Calculated properties

| Compound | Case | Theory | Remark | Result |
|---|---|---|---|---|
| SiMe3(NMe2) adsorbed on bare Si(111), with adatoms and rest atoms (2×2) | associative (non-dissociative) adsorption at 0.65 nm⁻² | r²SCAN+rVV10 | - | net Bader charge of the adsorbate -0.01 e; E<sub>vac</sub>(after adsorption) − E<sub>vac</sub>(before adsorption) -1.46 eV |
| amorphous SiOCN (hydrogen content 11 at.%, cell composition Si<sub>40</sub>O<sub>40</sub>N<sub>18</sub>C<sub>10</sub>H<sub>14</sub>) | reaction Si-O + HCl → Si-Cl + H-O of one molecule with one Si-O bond, for one 1.62 Å Si–O bond selected for low transition-state energy, attacked Si coordinated by 3 O and 1 N, leaving O by 2 Si, Si–O–Si angle 111° | r²SCAN+rVV10 | this method missed its lab check on reaction energies; the glass is a bond-switching model; the attacked bond doesn't fully break | reaction energy ΔE referenced to the isolated molecule and the bare glass, negative if favorable 0.11 eV |
| reaction Ti(CH3NCH2)(N(CH3)2)Cl2* → Ti(N(CH3)2)Cl2* + CH3NCH2* on Si/Ti-terminated Ti5Si3(0001) | - | RPBE//rev-vdW-DF2 | this method puts whole depositions too far uphill; the program warned about an electronic state | energy change of the surface reaction, each species adsorbed on its own -0.96 eV |
| beta-silicon nitride | Ge replacing Si complexed with Ge replacing Si, M<sub>tot</sub> = 1 μ_B at q = -1, M<sub>tot</sub> = 0 μ_B at q = -2, metastable state at q = -2 | r2SCAN meta-GGA | one charge is never the lowest (negative U); this method missed its lab check | (−/2−) charge transition level above the VBM 4.47 eV; (−/2−) charge transition level below the CBM 0.52 eV |